magnesium cadmium mercury telluride (MgCdHgTe₃) (space group Imm2, no. 44), Vac_Hg⁰, 30-atom host supercell, chemical potentials taken from the elemental phases | DFT-PBEsol | formation enthalpy: 2.05 eV
calcium gallium aluminum antimonide (Ca₃GaAl₂Sb) (space group Imm2, no. 44), (100) surface plane, 6.5 Å thin film | SevenNet-l3i5 (machine-learned potential) | γ_surf: 0.58 J/m²
PtPdNi₂Si₂Ge₂ (space group Pm, no. 6) | DFT-PBEsol | atomic volume: 14.0 Å^3/atom
titanium molybdenum nitride (Ti₅MoN₆) (space group C2/m, no. 12) | DFT-r2SCAN | shortest nearest-neighbor distance: 2.076 angstrom